DFT results

Calculations on GaInSeS₂ (010) in Cc, #9 with DFT (r2SCAN) yield a specific surface energy of 0.4 J/m². Calculations on AlInSe₂ (100) in I4/mcm, #140 with DFT (r2SCAN) yield a specific surface energy of 0.1 J/m². Calculations on AlMnEr (110) in Imma, #74 with DFT (r2SCAN) yield a specific surface energy of 1.5 J/m². Calculations on the (11-26) surface of Ti3N in R-3c with DFT (r2SCAN) yield a specific surface energy of 2.4 J/m².